Compound, Symmetry, Case, Method, Remark, Result
monoclinic ZnBe2S3, Cc, -, SCAN, -, hole effective mass m_h* harmonically averaged over directions 0.483 m_e; median optical transition energy E_med 7.531 eV
rhombohedral LuRhH6, R-3m, -, DFT-r2SCAN, -, hole effective mass m_h* harmonically averaged over directions 0.239 m_e; shear modulus (VRH average) 47.06 GPa; VRH-averaged elastic modulus E 119.4 GPa; elastic constant C11 169.3 GPa; elastic constant C12 44.96 GPa
KGaPbS4, I-4, -, SCAN, -, hole effective mass m_h* harmonically averaged over directions 1.362 m_e
monoclinic BaSrLaBiO6, Cm, cell parameters taken from BaSrLaTaO6, DFT-r2SCAN, doubtful, hole effective mass m_h* harmonically averaged over directions 1.146 m_e
rhombohedral ScGaB2O6, R-3, -, AM05, -, hole effective mass m_h* harmonically averaged over directions 2.019 m_e
rhombohedral Na2Li2SrP2, R-3m, -, DFT-r2SCAN, doubtful, hole effective mass m_h* harmonically averaged over directions 0.490 m_e
BN, P-6m2, "+3% uniaxial strain along [1-100], other dimensions held", DFT (LDA), doubtful, hole effective mass m_h* harmonically averaged over directions 1.281 m_e
monoclinic C5H8NO3PS, P2_1/c, -, HSE06+D3(BJ), doubtful, hole effective mass m_h* harmonically averaged over directions 5.498 m_e